{"formula": "SiH3Cl adsorbed on a silicon-terminated C54 TiSi2(111) surface already carrying 1.7 C6H6 per square nanometer", "case": "slab area 1.82 × 10⁻¹⁴ cm² per cell", "xc": "rev-vdW-DF2", "remark": "a pose with a barely broken bond is lower; an adsorbed state may be short-lived", "shortest bond from adsorbate Si to surface Si [Å]": 2.74, "d_min(Si–Ti), adsorbate Si to surface Ti [Å]": 2.77, "d_min(H–Ti), adsorbate H to surface Ti [Å]": 1.82, "longest silicon-hydrogen bond length in the adsorbate [Å]": 1.65, "internal Si-Cl bond length of the adsorbate [Å]": 2.15}